{"compound": "C2H4 on p(2×1)-O/W(110), 0.5 ML O in threefold hollows", "system": "0.88 intact molecules per nm²", "method": "rev-vdW-DF2", "shortest interfacial C-W bond, adsorbate C to substrate W [Å]": 2.21}